splitting of chemisorbed SiClF₃ into adsorbed SiF₃ and a chlorine adatom on Si-terminated TaSi₂(101̄2) was studied in RPBE//rev-vdW-DF2 (remark: the reactant is unbound in this method, so this means little), where its activation energy (E_a) relative to the adsorbed reactant state equals 0.74 eV.

the reaction Rh(C2H4)2(Cp)* → Rh(cyclo[CCHCHCHCH])(C2H4)2* + H* on Rh(111) precovered with 5.1 O per nm² (slab cell with a surface area of 1.57 nm²) was studied in optB88-vdW//rev-vdW-DF2 (remark: the same calculation in rev-vdW-DF2 missed its lab check on clean surfaces' barriers), where its activation energy (E_a) relative to the adsorbed reactant state equals 0.52 eV and its ΔE_a,app (covered − clean), with gas-phase reference states equals -0.19 eV.

SiH₂OC(CF₃)(CHC(CF₃)(O))(a) → SiHOC(CF₃)(CHC(CF₃)(O))(a) + H(a) on copper(111) was studied in RPBE//rev-vdW-DF2, where its activation energy (E_a) relative to the adsorbed reactant state equals 1.14 eV.

Within rev-vdW-DF2, the reaction HCOOH* → HCO* + OH* on Mo(110) precovered with 10.7 O per nm² (1.12 nm² cell) (remark: this method missed its lab check on clean surfaces' barriers; the layer rearranges into a lower form than its reference; the layer has a lower arrangement that the search missed; the barrier may be far too high, as the path may not begin at the reactant's lowest pose; counts from the reactant's rearranged layer; the top may be too high, as its layer is in a higher form than the reactant's) is found to have an activation energy (E_a) relative to the adsorbed reactant state of 0.81 eV.

HCOOH(ads) → COOH(ads) + H(ads) on the Ir(211) surface was studied in optB88-vdW//rev-vdW-DF2 (remark: the same calculation in rev-vdW-DF2 missed its lab check; the saddle is mainly another motion than the bond's breaking), where its activation energy (E_a) relative to the adsorbed reactant state equals 0.16 eV and its transition-state energy referenced to the vapour-phase reactant equals -0.97 eV.

Within RPBE//rev-vdW-DF2, the reaction MoCp2* → Mo(cyclo[CCHCHCHCH])(Cp)* + H* on Mo/N-terminated β-Mo2N(001) is found to have an activation energy (E_a) relative to the adsorbed reactant state of 0.51 eV.

Within rev-vdW-DF2, the reaction Si2* → 2 Si* on Si-terminated Mo3Si(110) (remark: this method missed its lab check) is found to have an activation energy (E_a) relative to the adsorbed reactant state of 0.44 eV.

the reaction Ir(C2H4)(Cp)* → Ir(C2H4)* + (Cp)* on Al/Ir-terminated IrAl(110) was studied in r2SCAN+rVV10//rev-vdW-DF2 (remark: the same calculation in rev-vdW-DF2 missed its lab check), where its activation energy (E_a) relative to the adsorbed reactant state equals 0.81 eV.

Within optB88-vdW//rev-vdW-DF2, the elementary step SiF* → F* + Si* on the Si-terminated Mo₅Si₃(110) slab (remark: the same calculation in rev-vdW-DF2 missed its lab check; the saddle has no imaginary mode on a rigid slab) is found to have an activation energy (E_a) relative to the adsorbed reactant state of 1.07 eV.

Within rev-vdW-DF2, the reaction Ru(chd)(CO)3* → Ru(cyclo[CH2CHCHCHCHCH])(CO)3* + H* on Ru/Si-terminated CsCl-type RuSi(110) (chd: 1,3-cyclohexadiene) (remark: this method missed its lab check; the barrier may be too low, as DFT didn't follow the whole path) is found to have an activation energy (E_a) relative to the adsorbed reactant state of 0.89 eV and a transition-state energy referenced to the vapour-phase reactant of 0.26 eV.

the reaction CoCp(CO)2* → CoCp(CO)* + CO* on Co(0001) was studied in rev-vdW-DF2 (remark: this method missed its lab check), where its activation energy (E_a) relative to the adsorbed reactant state equals 0.16 eV and its transition-state energy referenced to the vapour-phase reactant equals -2.42 eV.

Within optB88-vdW//rev-vdW-DF2, the reaction CH₂C(a) → CHC(a) + H(a) on IrSi(011), Si termination, b < a < c axis convention (remark: the same calculation in rev-vdW-DF2 missed its lab check) is found to have an activation energy (E_a) relative to the adsorbed reactant state of 1.24 eV.